Simulation summary

Formula & Symmetry & Theory & Relative energy vs. C222 ordering [meV per atom] \\
\hline
SnHf$_3$O$_8$ & P$\bar{1}$ & PBEsol & -2.531 \\
ordered CdSe$_{0.5}$Te$_{0.5}$ & C2 & PET-OMAD-S (machine-learned potential) & 2.142 \\